First-principles data

| Compound | Space group | Method | Formation enthalpy [eV per atom] |
|---|---|---|---|
| Sr2NbO3N | Cc | r²SCAN+rVV10 | -2.73 |